Calculated properties

When tin on the cadmium site in zinc blende CdTe (lowest-energy configuration for each charge state) is calculated with HSE (remark: not checked against measurements), the relaxation volume in charge state 0 is 20.5 Å³, the biaxial strain coefficient of the formation energy, (001) plane, tensile strain positive, charge state q = 0 is -36 meV/% and the formation energy change per unit tensile strain under [110] uniaxial stress, defect charge 0 is -18 meV/%.
When an ordered monolayer of the amine C8H19N (R-NH2 → RNH2*, R = octyl) on bare (110)-oriented copper surface (areal density 5.58 nm⁻², 1-molecule supercell) is calculated with optB88-vdW on rev-vdW-DF2 geometries (remark: this kind of calculation missed its lab check; such changes were mostly too negative; noisy by about 0.05 eV; a thicker slab binds a little more weakly), the work function change upon coating is -2.64 eV.
We ran LAK on r²SCAN geometries on an O atom (bonded to 2 In and 1 Ga; 3.56 Å from the defect) at an O vacancy (charge 0; the missing O was bonded to 2 In and 1 Ga; nearest metals In at 1.8 Å, Ga at 1.8 Å, In at 2.5 Å, Ga at 3.6 Å and Ga at 3.6 Å) in amorphous oxide of In and Ga in the atomic ratio 1:2 (remark: such values missed their lab check; a learned potential made the glass) and found that its C_Q (e²qQ/h) of ¹⁷O is 4.84 MHz.
We ran r²SCAN on wurtzite GaN co-doped with Be (16.7% of cation sites) and Hf (16.7% of cation sites) (zero stress, one Ga₃₂Be₈Hf₈N₄₈ SQS supercell, best unconstrained minimum-energy path found for switching 48 f.u.) (remark: not checked against measurements) and found that its ΔEsw (switching barrier) is 68.4 meV per formula unit.
When an In atom (bonded to 6 O; 3.55 Å from the defect) at an O vacancy (charge +2; the missing O was bonded to 2 In and 2 Zn; nearest metals In at 2.4 Å, In at 2.7 Å, Zn at 2.7 Å, Zn at 2.7 Å and Zn at 2.7 Å) in amorphous oxide of In and Zn in the atomic ratio 1:1 is calculated with HSE06 on r²SCAN geometries (remark: such values missed their lab check, which had only other elements; a learned potential made the glass), the ¹¹⁵In C_Q is -218 MHz.
When lanthanum on the hafnium site adjacent to lanthanum on the hafnium site in hafnon (HfSiO₄) (charge -1, spin 1/2, about C2h symmetry, nucleus: O with 1 Si at 1.61 Å and 2 La at 2.33 to 2.38 Å, with the most spin, mean of 2 alike) is calculated with HSE (remark: the sign means little, as η is near 1), the electric quadrupole interaction constant eQV_zz/h of O-17 is -4.41 MHz and the EFG asymmetry (Vxx − Vyy)/Vzz is 0.94.
We ran HSE06-D3(BJ)//r²SCAN+rVV10 on the etch step (*O)SiF3 + HF(g) + H2O(g) → *OH + H2O(g) + SiF4(g) (HF breaking the last Si-O back bond, with H2O as the proton's relay) on single-silanol-terminated (101) surface of α-cristobalite SiO₂ with a hydroxyl density of 4.9 nm⁻² (supercell cross-section 1.63 nm²) (remark: the saddle covers only a later part of the step; the saddle covers only part of the step) and found that its theoretical gap between the highest occupied and lowest unoccupied levels of the thin slab at the TS, including surface states is 7.76 eV.
We ran HSE06 on r²SCAN geometries on an O atom (neighbours Ga at 1.90 Å (which has 4 O), Zn at 1.99 Å (5 O), Ga at 2.00 Å (3 O); 2.53 Å from the defect) at an O vacancy (charge 0; the missing O was bonded to 3 Ga; nearest metals Ga at 2.2 Å, Ga at 2.3 Å, Ga at 2.3 Å, Zn at 2.8 Å and Ga at 3.1 Å) in amorphous In-Ga-Zn-O (In:Ga:Zn = 1:4:1) (remark: such values missed their lab check; a learned potential made the glass; includes a lasting rearrangement of the glass) and found that its C_Q (e²qQ/h) of ¹⁷O is -6.12 MHz and its electric-field-gradient (EFG) asymmetry η is 0.65.